MgO(111) pre-fluorinated to 13.1 bridging F/nm², with 6.6 O/nm² subsequently replaced at 2 F per O, 0.92 nm² cell by r2SCAN+rVV10 (remark: a rebuilt layer, which a real surface needn't reach; from a provisional projection) -> avg. F-Mg ICOHP (added F bonded to 4 Mg, ≥1 of them over 0.6 Å above it) -1.03 eV, mean fluorine–magnesium bond order from ICOBI for added fluorine that is 4-fold coordinated by magnesium and sits over 0.6 Å below at least one of those atoms 0.08